Calculated properties

compound; symmetry; system; theory; remark; result
Ba₃Ag₄Sn₂; C2/m, no. 12; -; PBEsol; -; "density of electronic states g(E) within roughly 0.2 eV on either side of the Fermi level 0.701 states/eV per atom; Hill-averaged shear modulus GH 11.51 GPa; Young's modulus E in the Hill approximation 31.38 GPa; Hill-averaged Poisson ratio 0.363; longitudinal wave velocity of the polycrystalline aggregate 2.867 km s⁻¹; shear sound speed (polycrystalline) 1.328 km s⁻¹"
Mg₅Al₉; R3̄m, no. 166; Si_Al (site 1 of 3), substitution level 1/36; r2SCAN+SOC; -; density of electronic states g(E) within roughly 0.4 eV on either side of the Fermi level 0.388 states/eV per atom
Rb₄CuSi₂O₇; P1̄, no. 2; neutral V_O (site 4 of 4), supercell size: 28 atoms, reference: pure elements; PBEsol; doubtful; formation energy 4.57 eV
ZrTi₆N₇; R3̄m, no. 166; -; MACE-MPA-0 (machine-learned potential); -; "C44 177.6 GPa; Hill-averaged Poisson ratio 0.246"